Within PET-OMat-S (machine-learned potential), the (100) facet of monoclinic Ti3Cr2N5 (titanium chromium nitride) (C2/m) (12.6-Å-thick slab) is found to have a surface energy of 2.00 J/m2.